Compound	System	Theory	Remark	κ_lat at 300 K with boundary scattering (L = 20 nm) [W/(m·K)]	κ_lat at 300 K with boundary scattering (L = 100 nm) [W/(m·K)]	κ_lat at 300 K with boundary scattering (L = 1000 nm) [W/(m·K)]
4H-SiC	Sb on the Si site (Sb(Si)), 4H polytype, Si(h) site, q = +1, no phonon-carrier scattering, defect concentration 1×10²⁰ cm⁻³, directionally averaged	PBEsol (partly with r²SCAN force constants) + T-matrix and Boltzmann transport	the same calculation in r2SCAN missed its lab check on dopants that give free carriers; the defect's scattering is probably a little low; from a small supercell, whose images affect the defect strongly	25.2	53.0	85.0